| compound | case | method | remark | change in zero-point energy from the separated reactants to the product [eV] |
|---|---|---|---|---|
| clean Si(001)-(2×1) | reaction AsH3(g) → AsH2* + H* (dissociative adsorption) at neighbouring atoms of two dimers in one row (bare Si and bare Si), 2.36 nm² cell | r2SCAN+rVV10 | a state with two lone dangling bonds may have a lower, spin-polarized form | 0.07 |